Simulation summary

Nd2O2Se (P-3m1), neutral O vacancy, O-rich | r2SCAN | unrelaxed formation energy 6.58 eV | change of net moment without 4f moments 0.0 μB
InTi4N3 (P63/mmc), neutral v_N, 2a site (0, 0, 0), N-rich conditions | r2SCAN | unrelaxed formation energy 3.69 eV | change of net moment 0.0 μB
KV(HPO3)2 (Cmc21), neutral Va_H, 4a site (0, 0.17, 0.55), H-rich conditions | r2SCAN+U | unrelaxed formation energy 1.71 eV | change of net moment 1 μB
strontium vanadate fluorapatite (Sr5V3O12F), neutral Va_O, 12i site at (0.09, 0.34, 0.57), O-rich conditions | r2SCAN | unrelaxed formation energy 5.81 eV | change of net moment 0.0 μB
La3B2N4 (Immm), neutral v_B, B-rich growth conditions | r2SCAN | unrelaxed formation energy 5.40 eV
high-BaSi2O5, neutral v_Ba, Wyckoff position 8f (0.16, 0.45, 0.44), in the Ba-rich limit | r2SCAN | unrelaxed formation energy 12.45 eV | change of net moment 2 μB
Co23B6 (Fm-3m), neutral v_Co, 4a site (0, 0, 0), Co-rich conditions | r2SCAN | unrelaxed formation energy 0.96 eV | change of net moment -1.1 μB
CoSi2 (Cmce), neutral v_Co, Co-rich growth conditions | r2SCAN | unrelaxed formation energy 2.33 eV | change of net moment 0.0 μB
Sr3Sn5S12 (Ia-3d), neutral Sn vacancy, site 16a at 0 0 0, Sn-rich | r2SCAN+rVV10 | unrelaxed formation energy 3.13 eV | change of net moment 0.0 μB
spinel NiCo2S4, neutral v_Ni, Ni-rich growth conditions | r2SCAN | unrelaxed formation energy 1.83 eV | change of net moment 0.0 μB
Ba3BPS7 (Pnma), neutral v_S, S-rich growth conditions, 4c site at fractional coordinates (0.47, 0.25, 0.92) | r2SCAN+rVV10 | unrelaxed formation energy 2.19 eV | change of net moment 0.0 μB
La3Se4 (I-43d), neutral v_Se, Se-rich growth conditions | r2SCAN+rVV10 | unrelaxed formation energy 4.41 eV
Sc4Sb3Te (Cmmm), neutral Te vacancy, Te-rich | r2SCAN+rVV10 | unrelaxed formation energy 4.14 eV | change of net moment 0.0 μB
ScMn6Sn6 (P6/mmm), neutral v_Mn, Mn-rich growth conditions | r2SCAN | unrelaxed formation energy 0.80 eV | change of net moment 2.8 μB
SrRuO4 (I41/a), neutral v_Ru, Ru-rich growth conditions | r2SCAN | unrelaxed formation energy 12.01 eV | change of net moment 2 μB
benitoite-type BaZrSi3O9, neutral v_O, Wyckoff site 6k, x = 0.42, y = 0.28, z = 0.25, oxygen-rich growth | r2SCAN | unrelaxed formation energy 6.58 eV | change of net moment 0.0 μB
SrPdIn2 (Cmcm), neutral Pd vacancy, Pd-rich | r2SCAN | unrelaxed formation energy 1.73 eV | change of net moment 0.0 μB
InAlSb2 (I-42d), neutral Sb vacancy, Sb-rich | r2SCAN+rVV10 | unrelaxed formation energy 3.92 eV | change of net moment 0.9 μB
NiPd4 (I4/mmm), neutral v_Pd, 4e (0, 0, 0.2), Pd-rich environment | r2SCAN | unrelaxed formation energy 1.40 eV | change of net moment 0.2 μB
Sc6FeTe2 (P-62m), neutral Sc vacancy, site 3f at 0.39 0 0, Sc-rich | r2SCAN | unrelaxed formation energy 1.56 eV | change of net moment -2.6 μB
MgHgS2 (R3m), neutral v_S, 3a site (0, 0, 0.88), S-rich conditions | r2SCAN | unrelaxed formation energy 2.95 eV | change of net moment 0.0 μB
MgAgAs-type ScAuSn, neutral v_Sn, Sn-rich growth conditions | r2SCAN (remark: ends as Au on Sn's site beside a vacancy of Au) | unrelaxed formation energy 3.94 eV | change of net moment 0.0 μB
SrNiRhSn2 (P4/nmm), neutral Sn vacancy, site 2b at 0.75 0.25 0.5, Sn-rich | r2SCAN | unrelaxed formation energy 2.28 eV | change of net moment 0.0 μB
Ti4CN3 (P2/c), neutral v_N, 2f site (0.5, 0.87, 0.25), under N-rich conditions | r2SCAN | unrelaxed formation energy 3.36 eV | change of net moment 0.0 μB